{"formula": "cubic HfO2", "xc": "DFT-PBEsol", "ΔE relative to P21/c [meV atom⁻¹]": 69.45}
{"formula": "fluorite O2Zr", "xc": "WC", "ΔE relative to P21/c [meV atom⁻¹]": 36.03}
{"formula": "cubic O2Ti", "sg": "Fm-3m", "xc": "SevenNet-0 (machine-learned potential)", "ΔE relative to P21/c [meV atom⁻¹]": 149.2}
{"formula": "HfSe2", "sg": "P63/mmc", "xc": "PET-MAD-S 1.6 (machine-learned potential)", "remark": "doubtful: it includes the strain energy of another functional's geometry", "ΔE relative to P21/c [meV atom⁻¹]": 64.05}
{"formula": "FeO4Ta", "sg": "Cmm2", "xc": "DFT (LDA)", "remark": "not the ground state; doubtful: it includes the strain energy of another functional's geometry", "ΔE relative to P21/c [meV atom⁻¹]": -16.18}
{"formula": "Ag2Te", "sg": "I4/mmm", "xc": "DFT (LDA)", "remark": "doubtful: it relaxed to a cell whose proportions differ from the given one's by over 8%", "ΔE relative to P21/c [meV atom⁻¹]": 101.7}
{"formula": "Cl6Na3Y", "sg": "Fm-3m", "xc": "DFT-PBE", "remark": "doubtful: it includes the strain energy of another functional's geometry", "ΔE relative to P21/c [meV atom⁻¹]": 133.6}
{"formula": "NaSb", "sg": "P63/mmc", "case": "started as NiAs type", "xc": "DFT (LDA)", "remark": "doubtful: it includes the strain energy of another functional's geometry", "ΔE relative to P21/c [meV atom⁻¹]": 488.1}